r2SCAN+rVV10 run on amorphous Si3N4 with 4.3 NH2 and 4.3 NH per 100 Å² of surface, reaction NH2* + aniline → NHPh* + NH3, 1.16 nm² supercell (remark: its edge-sharing tetrahedra may be unusually reactive; one patch of a glass that a learned potential made; the slab has a lower form) finished: r(Si–N) for the bond formed, product structure = 1.72 Å